Crystal, Space group, System, Method, γ_surf [J/m^2]
IrNi(101̄0), "R3̄m, rhombohedral", 4.6-Å-thick slab, PBEsol, 2.91